{"formula": "YTe2", "sg": "P4/nmm", "xc": "r²SCAN+rVV10", "D_calc [g/cm3]": 6.59, "energy relative to the most stable decomposition products [meV/atom]": 40, "E_coh per atom [eV atom⁻¹]": 4.49, "total DOS at the Fermi energy [per eV per atom]": 0.16}
{"formula": "Ca3GeN3", "sg": "R-3", "xc": "HSE06 hybrid DFT", "net magnetization [μ_B/atom]": 0.0}
{"formula": "FeNbTe2", "sg": "P21/c", "xc": "r²SCAN+rVV10", "barrier height for layer gliding [meV Å⁻²]": 4.27, "barrier height for layer gliding (at the higher-barrier gap where there are two) [meV Å⁻²]": 4.27}
{"formula": "CdK2Sb2Sr", "sg": "Pmc21", "xc": "HSE06 hybrid DFT", "calculated energy gap [eV]": 0.9}
{"formula": "BMg8Pt4 (111) surface", "sg": "Fd-3m", "xc": "r2SCAN meta-GGA", "non-dissociative N2 adsorption energy with the r2SCAN functional [eV]": -0.24}
{"formula": "BeCd4Te5", "sg": "I-4", "xc": "r²SCAN+rVV10", "D_calc [g/cm3]": 5.75, "energy relative to the most stable decomposition products [meV/atom]": 11, "E_coh per atom [eV atom⁻¹]": 2.67}
{"formula": "N5Sc3Zr2 (010) surface", "sg": "C2/m", "xc": "r2SCAN meta-GGA", "surface formation energy [J m-2]": 1.5}
{"formula": "MgOSc2 (10-10) surface", "sg": "P63/mmc", "xc": "r2SCAN meta-GGA", "vacuum work function [eV]": 3.4}
{"formula": "Ag2GeMgSe4", "sg": "I-4", "xc": "r2SCAN meta-GGA", "r2SCAN electronic dielectric constant": 7.15}
{"formula": "Ba3O7Sr4", "sg": "R-3m", "xc": "r²SCAN+rVV10, harmonic", "lowest optical phonon frequency ω_opt(Γ) in r2SCAN (< 0 if imaginary) [cm^-1]": 41, "ω_max(Γ) (r2SCAN, no LO-TO splitting) [cm^-1]": 445, "r2SCAN minimum phonon frequency ω_min over cell-doubling modes (< 0 if imaginary) [cm^-1]": 23, "largest-magnitude imaginary frequency in the r2SCAN phonon spectrum (shown as negative, 0 if none) [cm^-1]": 0, "maximum phonon frequency (r2SCAN) [cm^-1]": 450, "mean phonon wavenumber at the r²SCAN level [cm^-1]": 198}
{"formula": "Fe2TiO5", "sg": "C2/c", "xc": "r²SCAN+U", "D_calc [g/cm3]": 4.74, "energy relative to the most stable decomposition products [meV/atom]": 32, "observed": "density = 4.81 g/cm³ (monoclinic, V3O5 type, single crystal, directly measured density, not X-ray)"}
{"formula": "Fe7Ni3", "sg": "C2/m", "case": "hydrogen interstitial defect (H_i)", "xc": "r2SCAN meta-GGA", "H binding energy (one added atom) [eV]": -0.15, "volume change on inserting one H atom [Å^3]": 2.5, "change in total cell magnetisation on addition of one hydrogen atom [Bohr magnetons]": -0.76, "net moment loss −ΔM on addition of one H atom [Bohr magnetons]": 0.76}
{"formula": "CuPd2Ta (001) surface", "sg": "Pmmn", "xc": "r2SCAN meta-GGA", "remark": "on (001), O next to Ta, H to Pd and Ta", "dissociation barrier of adsorbed H2O (r2SCAN) [eV]": 0.59, "energy of dissociatively adsorbed H2O with adjacent fragments, using the r²SCAN functional [eV]": -1.07, "transition-state (TS) energy for H2O splitting at the r2SCAN level [eV]": -0.13}
{"formula": "dmitryivanovite (Al2CaO4)", "case": "(10-1) face", "xc": "r2SCAN meta-GGA", "surface formation energy [J m-2]": 1.5}
{"formula": "Nb2Mo2AlC3", "sg": "P63/mmc", "case": "face: (0 0 1), rich: C", "xc": "r2SCAN meta-GGA", "minimum surface energy among (001) terminations at the C-rich end of the chemical potential range [J m-2]": 2.24, "Φ of the (001) surface (lowest-energy termination, C-rich limit) [eV]": 4.58}
{"formula": "Ge4Tm2V3 (100) surface", "sg": "P21/c", "xc": "r2SCAN meta-GGA", "remark": "on (100), N next to Tm and V, H to V", "dissociation barrier of adsorbed NH3 (r2SCAN) [eV]": 0.87, "transition-state (TS) energy for NH3 splitting at the r2SCAN level [eV]": -0.353}